Computed values

Compound, System, Method, Remark, Change in work function on coating [eV]
bare Co(0001), "ordered monolayer of the carboxylic acid C12H24O2 (R-COOH → RCOO* + ½ H2, R = undecyl), 5.44 molecules per nm², 2 per cell", BEEF-vdW on rev-vdW-DF2 geometries, this kind of calculation missed its lab check; such changes were mostly too negative, -1.40